With r2SCAN, we obtain for Ge3N4 (space group Pmn2_1) a net spin moment of 0.00 μB per atom.
Calculations on MgGeN2 (space group P4_12_12) with r2SCAN yield a net spin moment of 0.00 μB per atom.
With r2SCAN+rVV10, we obtain for CrMo7Te16 (space group P-6m2) (remark: the magnetic order is undecided) a net spin moment of 0.00 μB per atom.
With r2SCAN, we obtain for InGaTe2 (space group R3m) a net spin moment of 0.00 μB per atom.
Calculations on CsB2PO6 (space group C2/c) with r2SCAN yield a net spin moment of 0.00 μB per atom.
Calculations on KSi3As3 (space group Pmn2_1) with r2SCAN+rVV10 yield a net spin moment of 0.00 μB per atom.
Calculations on RbCuTeS3 (space group P21/c) with r2SCAN+rVV10 yield a net spin moment of 0.00 μB per atom.
Calculations on orthorhombic CaGe2O5 with r2SCAN yield a net spin moment of 0.00 μB per atom.
With r2SCAN+rVV10, we obtain for TlI3 (space group P-3c1) a net spin moment of 0.00 μB per atom.
With r2SCAN, we obtain for Nb4O3N (space group Pm-3m) a net spin moment of 0.01 μB per atom.
Calculations on Cu2Bi4Te (space group C2/m) with r2SCAN+rVV10 yield a net spin moment of 0.00 μB per atom.
With HSEsol, we obtain for Tl2Hg4AlBr3Cl6 (space group P1) a net spin moment of 0.00 μB per atom.
Calculations on NaCl-type MgC with r2SCAN yield a net spin moment of 0.00 μB per atom.
With r2SCAN+rVV10, we obtain for Zn3Ge2Te5 (space group Cm) a net spin moment of 0.00 μB per atom.
Calculations on Li6Mg2ZnSi3Te12 (space group I-4) with r2SCAN yield a net spin moment of 0.00 μB per atom.
Calculations on KBa6Ag3Te14 (space group P63/mcm) with r2SCAN+rVV10 yield a net spin moment of 0.00 μB per atom.
Calculations on RaNbO3 (space group P6_3/mmc) with HSE06 yield a net spin moment of 0.00 μB per atom.
Calculations on CuBS2 (space group Pna2_1) with HSE06 yield a net spin moment of 0.00 μB per atom.
With r2SCAN, we obtain for LiTi3S4 (space group P-3m1) a net spin moment of 0.00 μB per atom.
With r2SCAN, we obtain for chalcopyrite MgSnSb2 a net spin moment of 0.00 μB per atom.
With r2SCAN, we obtain for Be2AsN3 (space group Imm2) a net spin moment of 0.00 μB per atom.
With r2SCAN, we obtain for RuPt2P6 (space group P-31m) a net spin moment of 0.00 μB per atom.
Calculations on 6R-TaS2 (space group R3m) with r2SCAN+rVV10 (remark: the magnetic order is undecided) yield a net spin moment of 0.00 μB per atom.
Calculations on Ba2HgSi (space group Fm-3m) with r2SCAN yield a net spin moment of 0.00 μB per atom.